Crystal, Symmetry, System, Functional, Remark, "Equilibrium E_a for interstitial diffusion from the ground-state site, Hf-rich [eV]", "Equilibrium E_a for interstitial diffusion from the ground-state site, N-rich [eV]"
HfN, Fm-3m, "dissolved Mn, rich limits set by the pure elements or spontaneous vacancies, ignoring other compounds", optB86b-vdW on r²SCAN geometries, not checked against measurements, 5.43, 7.09